DFT results

Compound; Theory; Remark; Activation barrier relative to the adsorbed reactant [eV]
the reaction Mo(NH2)Cl5* → Mo(HCl)(NH)Cl4* on Mo/N-terminated β-Mo2N(001); rev-vdW-DF2; "this method missed its lab check; only an estimate, as no saddle converged; further bonds break past the saddle"; 1.15